Simulation summary

r²SCAN on HSE06 geometries predicts that the N<sub>O</sub>-Cl<sub>O</sub> complex in monoclinic ZrO<sub>2</sub> (space group P2<sub>1</sub>/c, no. 14) (charge -1, spin 1/2, on the O site with 4 Zr at a mean 2.21 Å and the O site with 3 Zr at a mean 2.09 Å, about C1 symmetry, nucleus: Zr with 7 O at 2.06 to 2.30 Å, 5.56 Å from the atom with the most spin) (remark: hardly checked against measurements for such a metal; much of the isotropic part may be the PAW potential's error; the isotropic part is numerically unsure by about 3 MHz; the orbital term is left out, and may be large; the isotropic part lacks core polarization; in a test radical the isotropic part was over 25% off the all-electron value) has an isotropic ⁹¹Zr HFCC of -4.73 MHz.